First-principles data

Within r²SCAN, aluminum at the Σ5 (001) twist grain boundary in face-centered cubic rhodium (solute at its minimum-energy site, area per solute 0.72 nm²) is found to have a minimum Al-Rh distance from the solute of 2.43 Å, a Bader charge of the aluminum solute of 2.06 e and a volume of the Voronoi polyhedron around the Al solute of 14.3 Å^3.
Within transition-state theory on RPBE//r²SCAN+rVV10, the reaction SiHCl3(g) → SiHCl2* + Cl* (dissociative adsorption) at the two atoms of one dimer (bare Ge and bare Ge) on Ge(001)-(2×1) with all other surface sites capped by H (2.56 nm² surface cell) (remark: r2SCAN+rVV10 missed its lab check on barriers) is found to have a log10 of the number of barrier crossings per second per free site from the gas at 1 Torr, 300 °C of -5.5, a log10 of the number of barrier crossings per second per free site from the gas at 1 Torr, 400 °C of -4.6 and a log10 of the number of barrier crossings per second per free site from the gas at 1 Torr, 500 °C of -3.8.
solid In3(C2H6Sb)3(Me)6 (C2H6Sb has SMILES [CH3][Sb-][CH3]) (molecular solid crystallizing in P21/c, primitive cell containing 4 formula units) was studied in r²SCAN+rVV10//rev-vdW-DF2 (remark: the same calculation in rev-vdW-DF2 missed its lab check on differences between like compounds; melting and decomposition are ignored; a very soft mode may overstate the entropy and pressure), where its log10 vapour pressure (Pa) at 25 °C equals -5.0, its log10 vapour pressure (Pa) at 50 °C equals -2.8, its log10 vapour pressure (Pa) at 100 °C equals 0.7, its log10 vapour pressure (Pa) at 150 °C equals 3.3 and its sublimation point at 1 Torr equals 399 K.
Within ωB97M-V//ωB97X-D3(BJ), the gas-phase dissociation InMe3(OMe2) → InMe3 + Me2O (remark: not checked against measurements) is found to have a BDE(0 K) of 0.54 eV.
Within r²SCAN, Cl substituting for Cu at the metastable Σ5 (310)[001] symmetric tilt grain boundary in θ-CuAl2 (segregation site: most compressed Cu, boundary area per solute atom = 0.91 nm²) (remark: not checked against measurements; a lower structure may exist; the solute relaxes over 1 Å off that site) is found to have a solute segregation energy, referenced to a substitutional site in bulk CuAl2 (negative values favour segregation) of -0.57 eV.
Within ωB97M-V//ωB97X-D3(BJ), the gas-phase dissociation PbI3⁺ (rearranged) → PbI2 + I⁺ (remark: not checked against measurements) is found to have an E_diss at 0 K of 3.08 eV.
Within r²SCAN on an unrelaxed geometry taken from a crystal, gaseous Cu(C10H19N2)2 (C10H19N2 has SMILES C[N-]C(C)=CC(C)=NCC(C)C) (from the crystal with space group C2/c, 2 formula units per primitive cell) is found to have an energy of the S = 3/2 state relative to the S = 1/2 state of 247 kJ/mol.
Within r²SCAN+rVV10//rev-vdW-DF2, the decomposition of surface-bound C2H6 to surface-bound C2H5 and hydrogen adatom on Ru(10-15) (remark: the same calculation in rev-vdW-DF2 missed its lab check) is found to have an ETS − EIS, with the adsorbed reactant as initial state of 0.40 eV and an Ea,app (from the gas-phase reactant) of -0.25 eV.
Within LAK, La on Hf's site in a stack of monoclinic HfO2(010) between W(110) electrodes with 5.6 more O per nm² (10.6 Å from the electrode's outer plane at interface 2, in the monoclinic HfO2, at a site bonded to 7 O, 9.4×10¹³ per cm²) (remark: one site in one model; includes a wider rearrangement of the stack; not checked against measurements) is found to have a ΔEf at the electrode Fermi energy (reference states: dhcp-La, hcp-Hf) of 1.62 eV.
Interstitial C diffusion in Ir (iridium) (#225) (exposed to CH4 and H2 at 1 bar each, extrapolated from infinite dilution, ignoring compound formation) was studied in RPBE + harmonic transition-state theory on rescaled r²SCAN geometries and vibrations (remark: the same calculation in r2SCAN missed its lab check on diffusivities), where its log₁₀ of the permeability Φ (atoms m⁻¹ s⁻¹) at 100 °C equals -40.2, its log₁₀ of the permeability Φ (atoms m⁻¹ s⁻¹) at 400 °C equals -9.9 and its log₁₀ of the permeability Φ (atoms m⁻¹ s⁻¹) at 800 °C equals 4.4.
Within transition-state theory on HSE06-D3(BJ)//r²SCAN+rVV10, the reaction O-H* + MoO2Cl2 → O-MoO2Cl* + HCl at a full inhibitor layer of phenol (bound by phenol + OH* → C6H5O* + H2O; 3.6 per nm²), less one molecule per cell, on amorphous Al2O3 with 7.2 OH/nm² (cell footprint 1.11 nm², gas pressure set to 10 Pa) (remark: not checked against measurements; one patch of a glass that a learned potential made; the slab has a lower form; with estimated vibrations) is found to have an activation energy for reaction out of the adsorbed state from the Arrhenius equation at 400 °C of 1.09 eV, a base-10 logarithm of the unimolecular rate constant from the adsorbed state in s⁻¹ at 400 °C of 5.0, a log kb (base 10, backward reaction, s⁻¹) at 400 °C of 9.7 and a log10 of the reactive sticking probability at 400 °C of -4.4.
the gas-phase dissociative electron attachment e⁻ + FeCp(CO)2 → FeCp(CO)⁻ + CO was studied in r²SCAN-D4//ωB97X-D3(BJ) (remark: not checked against measurements), where its 0 K thermochemical threshold energy equals 1.11 eV.